First-principles data

DFT (PBEsol) run on Sr3Hg2 in P4/mbm, wavelength: 555, thickness: 10 finished: CIELAB red–green component = -2, CIE b* = 1, metric chroma (C*) = 2, integrated solar absorptance A_sol of an optically flat surface = 29 %, visible light transmittance of a film 10 nm thick = 46 %, width of the photon-energy interval showing hyperbolic behaviour = 0.00 eV
DFT (PBEsol) run on anti-ThCr2Si2-type La2BiO2, wavelength: 555, thickness: 200 finished: CIELAB red–green component = -2, CIE b* = -17, metric chroma (C*) = 17, integrated solar absorptance A_sol of an optically flat surface = 54 %, visible light transmittance of a film 200 nm thick = 27 %, width of the photon-energy interval showing hyperbolic behaviour = 1.49 eV